cubic OsSi (Pm-3m, cubic), isolated [110] nanowire with a diameter of 0.97 nm, made, wire stoichiometry Os12Si12, 24-atom 1D unit cell, axial current, 300 K, resolved by projection on spheres around the atoms / DFT-r2SCAN / relative contribution of under-coordinated atoms to the ballistic conductance: 90.0 %